DFT results

Sc5Ir6Sn [C2/m], Ti substituting for Sc (site 2 of 3), 1 in 10 by r²SCAN → substitution energy 0.47 eV
K2ZnGe2O6 [C2221, orthorhombic], zinc-site indium, 1 out of 4 by r2SCAN+SOC (remark: doubtful: it includes the strain energy of another functional's geometry) → substitution energy 1.70 eV
Ta9Co2S6 [P-62m, hexagonal], cobalt-site iron, 1 out of 4 by r2SCAN+rVV10 → substitution energy 0.47 eV
YRh7 [Fm-3m, cubic], rhodium-site palladium (next to 12 Rh), 1 out of 28 by GGA-PBEsol → substitution energy 0.28 eV
InGa5PSb5 [P3m1, trigonal], gallium-site zinc (site 1 of 5), 1 out of 20 by r2SCAN+D3(BJ) (remark: doubtful: it includes the strain energy of another functional's geometry) → substitution energy 0.34 eV
GeCu2O4 [Fddd], W substituting for Cu, 1 in 8 by r²SCAN → substitution energy -0.83 eV
NaLiBe2P2 [P-3m1, trigonal], beryllium-site gallium, 1 out of 8 by r2SCAN+rVV10 → substitution energy 1.37 eV
Cu2CdGeSe2Te2 [Fmm2, orthorhombic], tellurium-site bromine, 1 out of 8 by LDA → substitution energy -0.39 eV
In3AlAsSb3 [P3m1, trigonal], aluminum-site tin, 1 out of 4 by MS-PBEl (remark: doubtful: it includes the strain energy of another functional's geometry) → substitution energy 0.61 eV
chalcopyrite ZnGeSb2 [I-42d], Sn substituting for Sb, 1 in 16 by PET-MAD-S 1.6 (machine-learned potential) → substitution energy 0.49 eV
CaY2ZrO6 [R3, rhombohedral], yttrium-site lutetium (site 2 of 2), 1 out of 8 by r²SCAN → substitution energy 0.11 eV
Zr4ZnInC2 [P-6m2], Ga substituting for Zn, 1 in 4 by r²SCAN → substitution energy -1.00 eV
Zr5Sb3Se [P63/mcm], S substituting for Se, 1 in 4 by GGA-PBEsol → substitution energy -1.07 eV
Nb3MoN4 [P-6m2], B substituting for N (next to 6 Nb), 1 in 16 by HSE06 → substitution energy 1.60 eV
Mg3Pt4Zn [C2/m, monoclinic], magnesium-site calcium (next to 8 Pt and 4 Zn), 1 out of 12 by r²SCAN → substitution energy 0.65 eV
Ga6Ge5 [R-3c, rhombohedral], gallium-site aluminum, 1 out of 36 by r²SCAN → substitution energy -0.04 eV
Sc8Ge3BiTe4 [R-3m], Si substituting for Ge, 1 in 6 by GGA-PBEsol → substitution energy 0.35 eV
chalcopyrite AgGaS2 [I-42d, tetragonal], gallium-site tungsten, 1 out of 10 by MACE-MPA-0 (machine-learned potential) → substitution energy 2.41 eV
D019 Ti3In [P63/mmc, hexagonal], titanium-site sodium, 1 out of 18 by r²SCAN → substitution energy 1.95 eV
SrCu2O3 [Cmmm, orthorhombic], oxygen-site fluorine (3-fold site), 1 out of 18 by SCAN+rVV10 (remark: doubtful: it includes the strain energy of another functional's geometry) → substitution energy -0.99 eV
Zr2MoGe2 [P4/mbm, tetragonal], zirconium-site titanium, 1 out of 12 by PET-OMat-S (machine-learned potential) → substitution energy 0.48 eV
fluorite-type PtSn2, tin-site titanium, 1 out of 16 by WC (remark: doubtful: it includes the strain energy of another functional's geometry) → substitution energy -0.65 eV
Ca2Zn3Al [P63/mmc], Au substituting for Zn, 1 in 18 by HSE06 → substitution energy -0.99 eV
Ga4Al3P7 [Imm2, orthorhombic], gallium-site indium (site 2 of 2), 1 out of 8 by LDA (remark: doubtful: it includes the strain energy of another functional's geometry) → substitution energy 0.42 eV
Mg2Cd2S3Se [P3m1, trigonal], cadmium-site mercury (next to 1 S and 3 Se), 1 out of 8 by LDA → substitution energy 0.80 eV
Ca2Pt3InGa4 [C222, orthorhombic], gallium-site germanium (site 1 of 3), 1 out of 12 by GGA-PBEsol → substitution energy 0.20 eV
ferroelectric LiNbO3 [R3c], Ga substituting for Nb, 1 in 8 by r²SCAN → substitution energy 8.13 eV
Tl2ZrBr6 [C2/m], Pb substituting for Tl, 1 in 8 by HSE06 (remark: doubtful: it includes the strain energy of another functional's geometry) → substitution energy 1.50 eV
Mo2Ir3Rh3 [P-6m2, hexagonal], iridium-site platinum, 1 out of 9 by r²SCAN → substitution energy 0.21 eV
TaNb [Fd-3m, cubic], niobium-site hafnium, 1 out of 16 by SOGGA → substitution energy 0.27 eV
RhAsS [Pca21, orthorhombic], rhodium-site nickel, 1 out of 8 by r²SCAN → substitution energy 1.46 eV
Al6Ge5 [R-3c, rhombohedral], germanium-site antimony (6-fold site), 1 out of 30 by r²SCAN (remark: doubtful) → substitution energy 0.71 eV